DFT results

Within TM, the (110) surface of Au6Ag2Ge (space group Cmmm) (13.8 Å film) is found to have a work function of 4.90 eV. Within r2SCAN meta-GGA, the (110) surface of FeCo3Ga2 (space group P4/mmm) (4.0 Å film) is found to have a work function of 4.69 eV. Within r2SCAN meta-GGA, the (001) face of tetragonal Ir₄LaGe₆ (space group I4̄2m, tetragonal) (4.5 Å thick film) is found to have a work function of 4.89 eV. The (001) face of orthorhombic AgW (space group Cmme, orthorhombic) (9.3 Å thick film) was studied in r2SCAN meta-GGA, where its work function equals 4.57 eV. The (110) surface of Sc4FeZn3 (space group P4/mmm) (11.3 Å film) was studied in HSE06 hybrid DFT (remark: doubtful), where its work function equals 3.83 eV. The (110) face of orthorhombic Ga₂Ta₃Zr (space group Fmm2, orthorhombic) (4.5 Å thick film) was studied in BEEF-vdW, where its work function equals 4.18 eV. The (101̄0) face of hexagonal Rh₃MgCa₂ (space group P6₃/mmc, hexagonal) (14.2 Å thick film) was studied in BLYP, where its work function equals 1.91 eV. Within DFT (PBEsol), the (100) face of monoclinic GaLa₄Sb (space group C2/c, monoclinic) (8.2 Å thick film) is found to have a work function of 2.74 eV.